First-principles data

1. RbBa2Pt8 in R3m, (10-17) surface: DFT-r2SCAN surface energy per unit area 1.0 J/m^2
2. Be2GeSiAs4 (100) surface in I-4: DFT-r2SCAN surface energy per unit area 1.1 J/m^2
3. Zn3Hg3Se4S2 (001) surface in C2: r2SCAN+rVV10 surface energy per unit area 0.3 J/m^2
4. Be2BPN4 in I-4: r2SCANh calculated Eg 5.1 eV
5. Al12Zn11Au7Pd17Nb in P3m1: DFT-r2SCAN shear modulus 37 GPa, elastic modulus (E) 102 GPa
6. NbRe2N2 in P63/mmc, rich: N: DFT-r2SCAN surface energy of the easiest face's energetically favored termination at the upper limit of the N chemical potential 1.20 J/m^2, WF of the most easily formed facet in its most stable termination at the nitrogen-rich chemical potential limit 6.38 eV
7. K3NaTe2O6 in P-3: DFT-HSE06 calculated Eg 4.5 eV
8. PdNi7Si8 (20-1) surface in P-1, spin-restricted: DFT-r2SCAN work function φ 4.7 eV
9. WSr3O6 in R-3: DFT-r2SCAN mean atomic volume 16 Å³ per atom
10. SnK3Cl5 in P21/c: DFT-r2SCAN E_f -1.9 eV atom⁻¹
11. Rb3Ta3W13S32 in P-6m2: r2SCAN+rVV10 mass density 5.76 g/cm³, signed distance to the hull of all other phases (positive above) 4 meV per atom, energy of cohesion 5.67 eV atom⁻¹
12. Y2BaO4 in Pnma: DFT-HSE06 calculated Eg^dir 4.84 eV
13. Be4MgSe2S3 in Cmc21: r2SCAN+rVV10 net magnetization 0.0 μB/atom
14. GaHg2NaSe4 (103) surface in I-4: DFT-r2SCAN surface energy per unit area 0.2 J/m^2
15. HfSc2Au2Ba4O8 in I4/mmm: DFT-r2SCAN mean atomic volume 18 Å³ per atom
16. PtGeSbS4Cl3 in P-1: r2SCAN+rVV10 calculated Eg 1.5 eV
17. SnHgLi2Se4 in Pmn21: DFT-HSE06 calculated Eg 1.9 eV [measured: band gap = 1.93 eV (single crystal)]
18. Sc2CuSi2 in P4/mbm, (201) surface: DFT-r2SCAN surface energy per unit area 1.4 J/m^2
19. BeCd2MgS4 (111) surface in C2221: DFT-r2SCAN surface energy per unit area 0.5 J/m^2
20. HfGa8In2MnF36 in C2: DFT-r2SCAN mean atomic volume 13 Å³ per atom
21. Al3Ac in P63/mmc: DFT-r2SCAN transport spin polarisation Pt (negative for minority spin) 0.00 %, minimum plasma frequency over all directions 2.67 eV, maximum plasma frequency over all directions 4.64 eV, resistivity–mean free path product 24.9 10⁻¹⁶ Ω m², ρ0λ along the optimal transport axis 14.2 10⁻¹⁶ Ω m², ρ × λ (worst-case axis) 39.7 10⁻¹⁶ Ω m²
22. La3Si (111) surface in Cmcm: DFT-r2SCAN surface energy per unit area 0.8 J/m^2
23. CdBaSe2 in Pnma: r2SCAN+rVV10 mass density 5.73 g/cm³, signed distance to the hull of all other phases (positive above) 22 meV per atom, energy of cohesion 3.80 eV atom⁻¹
24. Mg3YCaLiN4 in P1: DFT-HSE06 calculated Eg^dir 3.28 eV, calculated band-gap energy (incl. SOC) 3.18 eV